First-principles data

## KNbO$_3$ in #99, hafnium incorporated on the niobium sublattice, 1 out of 6
AM05 results
remark: doubtful: the moment doesn't fit the electron count, so bands are partly filled on this k-mesh
calculated maximum bandgap in the neighbourhood of the Fermi energy: 1.872 eV
calculated electronic gap between occupied and empty levels: 0.000 eV